DFT results

A V_Al-Mg_Al pair in AlN (charge 0, spin 1, about Cs symmetry, nucleus: N with 2 Al at 1.85 Å and 1 Mg at 2.02 Å, 3.5 Å from the atom with the most spin) was studied in r2SCAN on HSE06 geometries (remark: the ground state is unsure; may be spin-contaminated; in a test radical the isotropic part was over 25% off the all-electron value), where its isotropic hyperfine parameter A_iso of ¹⁴N equals -19.9 MHz and its ¹⁴N anisotropic hyperfine constant b (A∥ = a + 2b) equals -17.4 MHz.